First-principles data

Formula & Space group & Case & Method & Remark & Result & experimental value \\
\hline
cubic ordered GaAs0.25P0.75 & P-43m & - & DFT-HSE06 & - & computed direct gap Eg^dir 1.95 eV; density ρ 4.42 g cm⁻³; ΔE vs. competing phases 8 meV per atom & - \\
Al2IrO5 & Cmcm & - & DFT-r2SCAN & - & maximum magnetic moment on an individual atom 0.18 μB; magnetization 0.00 T; E(lowest non-FM order) − E(FM) -12 meV per magnetic atom & - \\
monoclinic Fe9Ti3O16 & C2 & - & r²SCAN+U & - & maximum magnetic moment on an individual atom 3.93 μB; magnetization 1.06 T; E(lowest non-FM order) − E(FM) -61 meV per magnetic atom & - \\
tetragonal Mg2Ti3 & I4/mmm & - & DFT-r2SCAN & the magnetic order is undecided & maximum magnetic moment on an individual atom 1.09 μB; magnetization 0.00 T; magnitude of the spin polarization at the Fermi level 0.00 %; E(lowest non-FM order) − E(FM) -2 meV per magnetic atom & - \\
rhombohedral sodium indate (NaInO2) & R-3m & - & G0W0 from HSE06 & - & min. Eg^dir (G0W0, HSE06 start) 4.76 eV; difference between the lowest direct and fundamental band gaps (E_dir − Eg) from G₀W₀ on top of HSE06 0.08 eV & band gap = 3.9 eV (powder) \\
FePdSb4 & P2/m & double counting: fixed, bands: r2scan, kelvin: 600 & r²SCAN+DMFT at 600 K with a fixed double counting, paramagnetic & - & computed paramagnetic-phase band gap from dynamical mean-field theory 0.0 eV; largest long-lived local moment along one axis in paramagnetic DMFT 0.63 μB; highest DMFT-calculated instantaneous local moment along the quantization axis 1.72 μB & - \\
triclinic Ag4PtSe3 & P-1 & - & r²SCAN+rVV10 & - & formation enthalpy -0.15 eV atom⁻¹ & - \\
orthorhombic Ni2PtO4 & Cmmm & - & r²SCAN+U & - & maximum magnetic moment on an individual atom 1.69 μB; magnetization 0.00 T; E(lowest non-FM order) − E(FM) -84 meV per magnetic atom & - \\
cubic barium oxide (BaO) & I-43d & - & an optimally tuned hybrid with spin-orbit coupling & - & computed VBM–CBM gap 4.00 eV & BaO (rocksalt, Fm-3m): band gap = 4.0 eV \\
Zr(CO3)2 & C2/c & - & r²SCAN+rVV10 & - & magnetization M 0.00 Bohr magnetons per atom & - \\
BaSrVWO6 & R-3 & - & r²SCANh & - & computed direct gap Eg^dir 1.65 eV; density ρ 6.97 g cm⁻³; ΔE vs. competing phases 73 meV per atom & - \\
tetragonal PtTiF7 & I4/mmm & - & r²SCAN+rVV10 & - & computed direct gap Eg^dir 0.13 eV & - \\
kagome FeSn & P6/mmm & - & r²SCAN with spin-orbit coupling in second variation & - & r2SCAN m_orb at the site with the largest local moment 0.061 μB & - \\
Mo2Si2O7 & Fdd2 & - & r²SCAN+U & - & bulk modulus B 171 GPa & - \\
orthorhombic V12Fe5B2 & Cmmm & - & DFT-r2SCAN & - & ΔE vs. competing phases 30 meV per atom; N(EF) 0.57 per eV per atom & - \\
Cu4AuPO4 & I-4 & - & r²SCAN+rVV10 & - & magnetization M 0.00 Bohr magnetons per atom & - \\